Calculated properties

Cu16Fe8GeSi7Se32 [C2] was studied in DFT (r2SCAN), where its B_0 equals 71 GPa.

Within hybrid DFT (HSE06), orthorhombic Ag₂GeO₃ (silver metagermanate) [P2₁2₁2₁] is found to have a calculated band gap E_g of 1.29 eV. Experiment gives Ag2GeO3 (phase not stated) a band gap of 1.8 eV.